Computed values

crystal	space group	system	theory	remark	result
otherwise H-terminated Ge(001)-(2×1)	-	reaction SiH3CH3(g) → SiH3* + CH3* (dissociative adsorption) at the two atoms of one dimer (bare Ge and bare Ge), slab model with a 2.56 nm² lateral cell	rev-vdW-DF2//r²SCAN+rVV10	r2SCAN+rVV10 missed its lab check on barriers	activation barrier (from the adsorbed state) 1.59 eV; transition-state energy (relative to the separated reactants) 1.15 eV; reverse barrier 2.37 eV; overall barrier (largest rise from any state to a later one) 1.59 eV
gallium zinc oxide (amorphous, 1 Ga per 2 Zn)	-	O atom (neighbours Zn at 1.93 Å (which has 4 O), Zn at 1.95 Å (4 O), Zn at 2.00 Å (4 O), Zn at 2.13 Å (4 O)), defect-free, melt-quenched sample 1	LAK ΔSCF on r²SCAN geometries	not checked against measurements; a learned potential made the glass	core-level O 1s binding-energy shift (relative to its element's mean in the defect-free film) -0.10 eV
RhAl	Pm-3m	Al vacancy	r²SCAN + dilute-defect thermodynamics	this method missed its lab check on diffusion in compounds	effective (Arrhenius) formation energy at 300 °C (stoichiometric crystal) 0.84 eV; effective (Arrhenius) formation energy at 300 °C (0.2 at.% excess Al) 1.69 eV; effective (Arrhenius) formation energy at 300 °C (0.2 at.% excess Rh) 0.00 eV
amorphous InGaZnO4 (a-InGaZnO4)	-	O atom (neighbours Ga at 1.90 Å (which has 3 O), Ga at 1.94 Å (5 O), Ga at 1.97 Å (4 O); 1.97 Å from the defect) at an O vacancy (charge +1; the missing O was bonded to 2 Ga and 1 Zn; nearest metals Ga at 1.1 Å, Zn at 2.1 Å, Ga at 2.8 Å, Ga at 3.0 Å and Ga at 3.2 Å)	HSE06 on r²SCAN geometries	not checked against measurements; a learned potential made the glass; this form is never the stable one in HSE06	isotropic ¹⁷O hyperfine coupling -57.1 MHz; principal ¹⁷O hyperfine value (smallest in size) -42.8 MHz; principal ¹⁷O hyperfine value (middle in size) -43.7 MHz; principal ¹⁷O hyperfine value (largest in size) -84.8 MHz
single In atom on unsupported monolayer hexagonal BN with one B vacancy at 2% equibiaxial tensile strain	-	as-landed position, N_sheet = 71 with PBC	r²SCAN+rVV10	-	highest filled level relative to the vacuum (on the atom's side) -5.64 eV; lowest empty level relative to the vacuum (on the atom's side) -3.52 eV
a-InGaZnO (In:Ga:Zn = 1:1:2)	-	Zn atom (neighbours O at 1.97, 1.98 and 2.17 Å; H at 1.53 Å; nearest metal Zn at 2.83 Å; 1.53 Å from the defect) at interstitial H (charge -1; as H on metal; nearest metals Zn at 1.5 Å, In at 2.0 Å, In at 3.3 Å, Zn at 3.6 Å and In at 3.7 Å)	r2SCAN	not checked against measurements; a learned potential made the glass; usually not the lowest form at this charge; includes a lasting rearrangement of the glass; without the cell's charged background, about 0.2 eV higher per unit of positive charge; with the core hole its sign may differ	initial-state Zn 1s binding-energy shift (relative to its element's mean in the defect-free film) 0.81 eV; initial-state Zn 1s binding-energy shift (relative to the same atom without the defect) 0.24 eV
HBr(ads) → Br(ads) + H(ads) on Mo(110) with 6.2 Br atoms per nm² preadsorbed	-	slab area 1.12 × 10⁻¹⁴ cm² per cell	harmonic transition-state theory on RPBE//rev-vdW-DF2	the saddle is mainly another motion than the bond's breaking	log10 of the backward rate constant in s⁻¹ (300 °C, per site at unit coverages) -4.2
Si-doped o-ZrO2 (Pca2₁) at 6.25% of the cation sites, with the dopants layered in successive adjacent cation planes perpendicular to b	-	no applied stress, Zr30Si2O64 model cell, single-domain crystal, axis convention: 1 the longest axis, 3 parallel to P on the fluorite-referenced branch	r²SCAN+rVV10	not checked against measurements	elastic constant C44 75 GPa; elastic constant C55 61 GPa; elastic constant C66 99 GPa
indium gallium oxide (amorphous, 1 In per 1 Ga)	-	In atom (neighbours O at 2.09, 2.21, 2.25, 2.33 and 2.35 Å; nearest metal Ga at 3.15 Å; 2.07 Å from the defect) with the most spin in its sphere at an O vacancy (charge +1; the missing O was bonded to 3 In; nearest metals In at 2.0 Å, In at 2.1 Å, In at 2.5 Å, Ga at 3.4 Å and In at 3.4 Å)	HSE06 on r²SCAN geometries	not checked against measurements; a learned potential made the glass; this method's Ga and In couplings were 30 to 70% too small in two measured radicals; the isotropic part lacks core polarization; this form is never the stable one in HSE06	isotropic ¹¹⁵In hyperfine coupling 4150 MHz; principal ¹¹⁵In hyperfine value (smallest in size) 4060 MHz; principal ¹¹⁵In hyperfine value (middle in size) 4061 MHz; principal ¹¹⁵In hyperfine value (largest in size) 4329 MHz
SiMe3Cl adsorbed on amorphous HfO2 with 6.7 OH per nm²	-	molecularly adsorbed at 0.84 per nm²	rev-vdW-DF2//r²SCAN+rVV10	not checked against measurements; one small patch, and a learned potential made the glass	adsorption energy (negative if bound) -0.72 eV
SiI3CH3* → SiI2CH3* + I* on Cu(111)	-	-	harmonic transition-state theory on RPBE//rev-vdW-DF2	-	log10 of the backward rate constant in s⁻¹ (300 °C, per site at unit coverages) 8.0; log10 of the reaction probability per collision from the gas (300 °C) -11.1
polar orthorhombic ZrO2	-	point defect W(Zr)	DD-RSH-CAM	the carriers may be the host's own; a charge may not be stable; a further charge may be stable	lowest stable charge -4 e
HF adsorbed on the clean Ta(110) surface	-	molecularly adsorbed at 0.81 per nm²	rev-vdW-DF2	the same calculation in r2SCAN+rVV10 missed its lab check; at best metastable, as a reacted form is lower in r2SCAN+rVV10	adsorption energy (negative if bound) -0.30 eV
the gas-phase dissociative ionization e⁻ + Mo(N2) → Mo⁺ + N2 + 2 e⁻	-	-	ωB97M-V//ωB97X-D3(BJ)	not checked against measurements	thermochemical threshold energy at 0 K 6.90 eV
amorphous In-Zn oxide (In:Zn = 1:1)	-	O atom (bonded to 1 In and 4 Zn; 3.81 Å from the defect) at an O vacancy holding two H (charge +2; as one H on metal and a hydroxyl; the missing O was bonded to 3 In and 1 Zn; nearest metals Zn at 1.9 Å, In at 2.2 Å, In at 2.2 Å, In at 2.7 Å and Zn at 3.3 Å)	HSE06 on r²SCAN geometries	such values missed their lab check; a learned potential made the glass; the structure isn't a minimum in HSE06	quadrupole coupling C_Q of ¹⁷O 2.02 MHz
zinc blende Al0.67Sc0.33N with Mg on 8.33% of the cation sites and Ti on 8.33% of the cation sites	-	stress-free, one quasi-random Al24Sc16Ti4Mg4N48 cell	LDA	not checked against measurements	lattice constant a 4.538 Å
electron-impact ion-pair formation from gas-phase RuH(PF3)3 giving Ru(PF3)3⁺ and H⁻	-	-	B2GP-PLYP-D3(BJ)//ωB97X-D3(BJ)	not checked against measurements	thermochemical threshold energy at 0 K 9.74 eV
Co substituting for W in free-standing monolayer 2H-WSe2	-	-	HSE06	such sites, shapes and spins missed their lab check	net spin moment (charge +1) 2 μB; distance from the Co atom to its nearest neighbour, Se (charge +1) 2.42 Å; Bader charge of the Co atom (charge +1) 0.62 e; net spin moment (charge 0) 3 μB; distance from the Co atom to its nearest neighbour, Se (charge 0) 2.40 Å; Bader charge of the Co atom (charge 0) 0.64 e
Si(100)-(2×1), with one Br on each dimer atom	-	etch step (*Si)2(*SiBr)SiBr + H2O(g) → (*Si)2SiBr(OH) + *SiHBr (H2O breaking the Si-Si dimer bond), 1.18 nm² cell	transition-state theory on RPBE//r²SCAN+rVV10	r2SCAN+rVV10 missed its lab check on barriers	log10 of the rate of crossing the barrier in s⁻¹ (from the gas at 1 Torr, per free site, 25 °C) -36.4; log10 of the rate of crossing the barrier in s⁻¹ (from the gas at 1 Torr, per free site, 250 °C) -19.9; log10 of the rate of crossing the barrier in s⁻¹ (from the gas at 1 Torr, per free site, 600 °C) -11.0
the gas-phase oxidative addition WCp2 + H2 → WH2Cp2	-	-	transition-state theory with Eckart tunneling on ωB97M-V//ωB97X-D3(BJ)	this method missed its lab check on rates; spin-contaminated; needs a change of spin, so may be far slower; may be far slower at low pressure; strong spin-orbit coupling is left out	log10 of the rate constant in cm³ molecule⁻¹ s⁻¹ (100 °C, singlet path, high-pressure limit) -17.9; log10 of the rate constant in cm³ molecule⁻¹ s⁻¹ (200 °C, singlet path, high-pressure limit) -16.5; log10 of the rate constant in cm³ molecule⁻¹ s⁻¹ (300 °C, singlet path, high-pressure limit) -15.5; log10 of the rate constant in cm³ molecule⁻¹ s⁻¹ (400 °C, singlet path, high-pressure limit) -14.8
layered hexagonal GaN doped with 33.3 cat% Y, held flat	-	in-plane lattice fixed to that of wurtzite (0001) at +1% biaxial strain, one Ga32Y16N48 special quasirandom structure	HSE06 on r²SCAN+rVV10 geometries	not checked against measurements	highest filled level relative to the wurtzite film's (aligned at the anions) 0.51 eV; lowest empty level relative to the wurtzite film's (aligned at the anions) 0.11 eV
Mo-Te vacancy pair on neighboring sites in free-standing single-layer 2H-MoTe2	-	-	HSE06	the defect holds the carrier little better than the perfect sheet does; a charge is only barely stable; such values missed their lab check	transition level above valence band (-1/-2) 1.50 eV; transition level below conduction band (-1/-2) 0.07 eV; transition level relative to the vacuum level (-1/-2) -3.72 eV
the reactant complex of the gas-phase oxidative addition IrCl(CO)2 + HCl → IrHCl2(CO)2	-	singlet	PBE0-D3(BJ)//ωB97X-D3(BJ)	not checked against measurements	enthalpy at 298 K relative to the separated reactants -71.7 kJ/mol
SeOF3 + F⁻ channel of DEA to gaseous SeOF4	-	-	CCSD(T)//ωB97X-D3(BJ)	not checked against measurements	thermochemical threshold energy at 0 K -0.07 eV